First-principles data

AlIn3GeO8 [Cm] / optPBE-vdW / conduction-band effective mass: 0.25 m_0
ZnO [F-43m], under uniaxial strain of -0.8% in the [110] direction / DFT (r2SCAN) / strain energy E_s: 0.274 meV atom⁻¹ / uniaxial normal stress (compression negative): -0.932 GPa
TaAlW6 [P4/mmm] / LAK (remark: doubtful) / average DOS within approximately ±0.2 eV of the Fermi level: 0.662 states/eV per atom
TaW3Si8 [Pmmm] / DFT-PBEsol / softest optical mode frequency at q = 0 (negative if unstable): 140.5 1/cm / λ_ep: 0.209 / mean free path of electrons at 300 K: 12.18 nm